First-principles data

With r²SCAN, we obtain for Pd8Sb2Te [C2/m] a mean Bader basin volume (Pd) of 16.8 Å³, a mean Bader basin volume (Sb) of 17.0 Å³ and a mean Bader basin volume (Te) of 19.6 Å³.

With r²SCAN+rVV10, we obtain for C14H9ClF2O2S [P-1] a mean Bader basin volume (C) of 10.7 Å³, a mean Bader basin volume (H) of 6.3 Å³, a mean Bader basin volume (O) of 18.5 Å³, a mean Bader basin volume (S) of 7.0 Å³, a mean Bader basin volume (Cl) of 31.4 Å³ and a mean Bader basin volume (F) of 15.9 Å³.